Simulation summary

Mg₂TiPb in #123
functional: PBEsol
remark: without LO-TO splitting
highest zone-center phonon: 280 cm⁻¹

V₆Ga₂C in #123
functional: r²SCAN
formation energy: -0.35 eV per atom

FeAu in #221
functional: PBEsol
remark: not the ground state
volume: 14.5 Å³ per atom

calcium-ferrite-type CaGa₂O₄ in #62
functional: SevenNet-0 (machine-learned potential)
formation energy: -2.23 eV per atom